DFT results

Task: estimate the r2SCAN meta-GGA result for Br on the S site (Br_{S}) in ZrPS (space group C2/m, #12) (1 in 10).
Answer: lattice constant a 6.094 Å, lattice constant b 12.41 Å, lattice constant c 3.599 Å, mean distance from the doped site to its 4 nearest neighbours 2.749 Å and change in volume per atom 0.958 %